DFT results

With rev-vdW-DF2//r²SCAN+rVV10, we obtain for the reaction MoCl5 → MoCl4* + Cl* at a full inhibitor layer of (dimethylamino)trimethylsilane (bound by SiMe3(NMe2) + H* → SiC3H9* + C2H7N; 2.5 per nm²) on disordered RuO2 layer on Ru(0001), with 3.8 OH per nm² (a model of ruthenium's native oxide) (slab cell with a surface area of 1.57 nm²) (remark: not checked against measurements; its electronic state is in doubt; one patch of a glass that a learned potential made) a reaction energy (from the separated reactants to the adsorbed products) of -0.13 eV.